First-principles data

compound, space group, functional, atomic volume [Å³ per atom]
HfCrB2, Amm2, r²SCAN, 10.5
BaPdSn2Bi, I4mm, r²SCAN, 28.7